Simulation summary

When trigonal ordered Hg0.375Mg0.625S0.875Se0.125 (#156) (ε_biax = +1% in the (0001) plane) is calculated with DFT-PBEsol, the electron effective mass m* is 0.13 m₀.

We ran DFT-PBEsol on rhombohedral Mg3Pb2S4Se (#160) and found that its electron effective mass m* is 0.71 m₀.

We ran DFT (LDA) on NiAs-type barium oxide (P = 4 GPa) and found that its electron effective mass m* is 0.49 m₀. As measured, BaO (phase not stated) at ambient pressure has an electron mass of 0.59 m_e (600 K, Hall mobility).

When tetragonal tin monoxide (SnO) (#87) (ε_biax = +2.4% in the (100) plane) is calculated with rev-vdW-DF2 (remark: doubtful), the electron effective mass m* is 0.46 m₀.